DFT results

Crystal; Symmetry; Case; Theory; Remark; Substitution energy E_sub [eV]
TiHf2TaSe8; P2/m, No. 10; Sb_Se center (site 2 of 4), site fraction 1/16; HSE06+D3(BJ); doubtful: it includes the strain energy of another functional's geometry; 1.67
Ag3AsS4; Pmn21, No. 31; Zn_As center, site fraction 1/4; DFT-LDA; doubtful: it includes the strain energy of another functional's geometry; 0.26
GaAlPAs; Pmm2, No. 25; Cd_Al center, site fraction 1/8; DFT (r2SCAN); doubtful; 1.90
VCo2Si3; R3m, No. 160; Mn_Co center (next to 5 Si and 3 V), site fraction 1/8; r2SCAN+rVV10; -; 1.55
Mo3Ni; Pm-3n, No. 223; Pb_Mo center, site fraction 1/24; PET-MAD-S 1.6 (machine-learned potential); -; 1.73
monoclinic La2SiO5; -; Hf_La center (7-fold site), site fraction 1/8; SevenNet-l3i5+D3(BJ) (machine-learned potential); -; 1.55
chalcopyrite ZnSnP2; I-42d; V substituting for Sn, 1 in 8; DFT (PBEsol); -; 0.74
V2MoAl; P42/mmc, No. 131; Ta_Mo center, site fraction 1/8; MACE-MPA-0 (machine-learned potential); -; 0.02